Computed values

(10-17) K<sub>2</sub>(N<sub>3</sub>)Br surface (space group R-3m)
functional: r2SCAN meta-GGA
γ<sub>surf</sub>: 0.21 J m⁻²

(11-21) Ta<sub>2</sub>V<sub>3</sub>Si surface (space group P6<sub>3</sub>/mmc)
functional: DFT (PBEsol)
γ<sub>surf</sub>: 2.85 J m⁻²

LiBi9Si6O26 (space group P3), (0001) surface
functional: r2SCAN meta-GGA
remark: may be polar
γ<sub>surf</sub>: 0.84 J m⁻²

(113) SrMg<sub>6</sub>In<sub>2</sub> surface (space group P4/mmm)
functional: r2SCAN meta-GGA
γ<sub>surf</sub>: 0.70 J m⁻²

(201) Nb<sub>3</sub>GaSi surface (space group Cmmm)
functional: r2SCAN meta-GGA
γ<sub>surf</sub>: 2.47 J m⁻²

(310) Sc<sub>4</sub>S<sub>5</sub> surface (space group I4/m)
functional: r2SCAN meta-GGA
γ<sub>surf</sub>: 0.65 J m⁻²

(110) MnGa<sub>35</sub>N<sub>36</sub> surface (space group Cm)
functional: r2SCAN meta-GGA
γ<sub>surf</sub>: 1.79 J m⁻²

CaCu3V4O12 (space group Im-3), (110) surface
functional: r2SCAN meta-GGA
γ<sub>surf</sub>: 1.10 J m⁻²

(100) Sc<sub>6</sub>Co<sub>2</sub>Al surface (space group Immm), ISPIN = 1
functional: r2SCAN meta-GGA
γ<sub>surf</sub>: 1.37 J m⁻²

(001) K<sub>2</sub>BaNb<sub>2</sub>O<sub>7</sub> surface (space group I4/mmm)
functional: r2SCAN meta-GGA
γ<sub>surf</sub>: 0.23 J m⁻²

(100) Ta<sub>2</sub>CrB<sub>2</sub> surface (space group P4/mbm), ISPIN = 1
functional: r2SCAN meta-GGA
γ<sub>surf</sub>: 3.99 J m⁻²

(101) ordered Rb<sub>0.75</sub>Li<sub>0.25</sub>O<sub>2</sub> surface (space group I4/mmm)
functional: r2SCAN meta-GGA
remark: perhaps lowered by a distortion
γ<sub>surf</sub>: 0.31 J m⁻²